Calculated properties

In₄Ag₄Se₅S₃ [P1, no. 1] by WC => calculated electronic band gap 0.32 eV
Cu₂La₄O(100) slab [I4/mmm, no. 139], 9.8 Å film by DFT-HSE06 => calculated electronic band gap 0.00 eV
Ru₅TaTi₄(101) slab [P4/mmm, no. 123], 12.0 Å film by GAM => calculated electronic band gap 0.00 eV
V₃Sr₂BaO₉ [P3̄m1, no. 164] by r2SCAN+D3(BJ) => calculated electronic band gap 0.00 eV
WNb₃(0001) slab [R3̄m, no. 166], 5.6 Å film by DFT-HSE06 => calculated electronic band gap 0.00 eV
Cs2HfBrCl4I [I4mm] by GW (G₀W₀@HSE06) => calculated electronic band gap 5.83 eV
Ge₃Si(010) slab [Pmc2₁, no. 26], 13.7 Å film, hydrogen-capped by DFT-HSE06 => calculated electronic band gap 1.28 eV
IrRu₃ [P6₃/mmc, no. 194] by DFT-PBEsol => calculated electronic band gap 0.00 eV
Hg₃BeTe₄(100) slab [I4̄2m, no. 121], 6.3 Å film by DFT-HSE06 => calculated electronic band gap 1.74 eV
ZrSc₃(110) slab [P4/mmm, no. 123], 9.0 Å film by DFT-HSE06 => calculated electronic band gap 0.00 eV
Ni₄Pd₃Co₂ [C2/m, no. 12] by DFT (LDA) => calculated electronic band gap 0.00 eV
Zr2Ge [P-62m], (10-10) surface, 6.4 Å film by DFT-r2SCAN => calculated electronic band gap 0.00 eV
TaNb4CN4 [I4mm], (110) surface, 8.8 Å film by DFT-r2SCAN => calculated electronic band gap 0.00 eV
La2AgP2O [C2/m], (110) surface, 4.0 Å film by DFT-HSE06 => calculated electronic band gap 1.16 eV
Al₃Cu₂Ag₃ [P3m1, no. 156] by DFT-HSE06 => calculated electronic band gap 0.00 eV
Pd₆La₂P [R3̄m, no. 166] by HISS => calculated electronic band gap 0.00 eV
BiAlPt₂Zr₂ [I4̄2d, no. 122] by r2SCANh => calculated electronic band gap 1.48 eV
W₃S₂ [I4/mmm, no. 139] by DFT-HSE06 => calculated electronic band gap 0.00 eV
Co2B [I4/mcm] by DFT-PBEsol => calculated electronic band gap 0.00 eV [measured: band gap 0 eV (a metal, no gap)]
Ca2AsH [P4/nmm] by PBEsol+D4+SOC => calculated electronic band gap 0.68 eV
CrV₃ [P4/mmm, no. 123] by DFT-HSE06 => calculated electronic band gap 0.00 eV
CoNiB [Fdd2], (010) surface, 9.2 Å film by DFT-HSE06 => calculated electronic band gap 0.00 eV
K3Cl2I [P-3m1], (11-20) surface, 6.9 Å film by DFT-HSE06 => calculated electronic band gap 4.37 eV
Cu₄YP₂(001) slab [P4₂/mnm, no. 136], 7.5 Å film by HISS => calculated electronic band gap 0.00 eV
Zn₂HgSe₂Te [P3m1, no. 156] by HISS => calculated electronic band gap 1.22 eV
Ta3IrRh2 [P4/mmm] by DFT-r2SCAN => calculated electronic band gap 0.00 eV
Ag₄Sc(110) slab [I4/m, no. 87], 4.6 Å film by DFT-r2SCAN => calculated electronic band gap 0.00 eV
CaPt3P [I4mm], (100) surface, 8.0 Å film by HSEsol+SOC => calculated electronic band gap 0.00 eV [measured: bulk CaPt3P (antiperovskite-based tetragonal, P4/nmm): band gap 0 eV (a metal, no gap)]
Sc4Pt2Ag [R-3m] by DFT-PBEsol => calculated electronic band gap 0.00 eV
CuInS2 [Pna21], (010) surface, 3.9 Å film by DFT-HSE06 => calculated electronic band gap 2.29 eV [measured: bulk CuInS2 (chalcopyrite, I-42d): band gap 1.53 eV]
In2AlGaO6 [Cm] by HSE06+D3(BJ) => calculated electronic band gap 3.63 eV
CdZnMg₂S₃Se [Amm2, no. 38] by DFT-PBEsol => calculated electronic band gap 1.52 eV